formula & case & theory & remark & ΔE of ligand uptake [eV] \\
\hline
F-terminated m-HfO$_2$($\bar{1}$11) (18.3 F nm⁻²) & reaction HfBr* + F* + HBr(g) → HfBr2* + HF(g) at a top Hf atom (originally bonded to 6 F; already out on the surface, 6.3 Å from its lattice site), with surface reconstruction, 1.31 nm² surface cell & RPBE//r²SCAN+rVV10 & not checked against measurements; the surface has many rebuilt forms, and lower ones may exist; the surface is metastable, as it has a lower form & 0.40 \\
rutile SnO$_2$(110) fluorinated to a coverage of 9.3 F atoms/nm² & reaction Sn(OCH3)* + F* + CH3OH(g) → Sn(OCH3)2* + HF(g) at a top Sn atom (originally bonded to 5 O and 1 F), surface unit cell of 1.29 nm² & r²SCAN+rVV10 & not checked against measurements; a state may be metastable; sensitive to the slab's thickness & 1.69 \\
FeCl$_2$ surface with (10$\bar{1}$4) orientation & reaction Fe(py)* + pyridine(g) → Fe(py)2* (py = pyridine) at a top Fe atom (originally bonded to 5 Cl), surface unit cell of 1.50 nm² & RPBE//r²SCAN+rVV10 & not checked against measurements; its electronic state is in doubt & -0.09 \\
α-PdCl$_2$(110) & reaction Pd* + Cl* + HNMe2(g) → Pd(NMe2)* + HCl(g) at a top Pd atom (originally bonded to 4 Cl), surface unit cell of 1.55 nm² & r²SCAN+rVV10 & not checked against measurements & -0.10 \\